Simulation summary

W2O5 (space group P2/m, No. 10) was studied in r²SCAN+U, where its theoretical density equals 7.89 g/cm³ and its DOS at the Fermi level equals 0.134 per eV per atom. Within r²SCAN+rVV10, ZnCN2 (space group R3m) is found to have a theoretical density of 3.62 g/cm³ and a cohesive energy Ec of 4.86 eV/atom. Li2TlBi (space group R-3m) was studied in r²SCAN+rVV10, where its theoretical density equals 7.84 g/cm³, its decomposition energy (negative if stable) equals 43 meV atom⁻¹, its cohesive energy Ec equals 2.42 eV/atom and its DOS at the Fermi level equals 0.03 per eV per atom. Within DFT-r2SCAN, chalcopyrite ZnSiAs2 is found to have a theoretical density of 4.71 g/cm³, a decomposition energy (negative if stable) of -107 meV atom⁻¹ and a cohesive energy Ec of 3.24 eV/atom. In experiments on it, the density is 4.7 g/cm³ (chalcopyrite). Within DFT-r2SCAN, KSrBe2(BO3)2F (space group P63/m) is found to have a theoretical density of 3.14 g/cm³, a decomposition energy (negative if stable) of 4 meV atom⁻¹ and a cohesive energy Ec of 6.07 eV/atom. BaSrHf2N4 (space group Pbca) was studied in DFT-r2SCAN, where its theoretical density equals 7.17 g/cm³, its decomposition energy (negative if stable) equals 68 meV atom⁻¹ and its cohesive energy Ec equals 5.99 eV/atom. Within DFT-r2SCAN, Ga4Si (space group Pmma, No. 51) is found to have a theoretical density of 5.53 g/cm³, a decomposition energy (negative if stable) of 125 meV atom⁻¹, a cohesive energy Ec of 3.08 eV/atom and a DOS at the Fermi level of 0.31 per eV per atom. Ga2TiS5 (space group Pmma) (no spin) was studied in r²SCAN+rVV10, where its theoretical density equals 3.25 g/cm³ and its cohesive energy Ec equals 4.29 eV/atom.